At the HSE06 level, a substitutional Ge impurity at the As site in ordered Ga₀.₈₇₅Al₀.₁₂₅As (F-43m, #216) (ordered alloy, 16e, Ga×4 at 2.46 Å on average) shows a distance between Ge and its nearest neighbor Ga in the 0 charge state of 2.41 Å and a Ge dopant offset from the lattice site at q = 0 of 0.03 Å.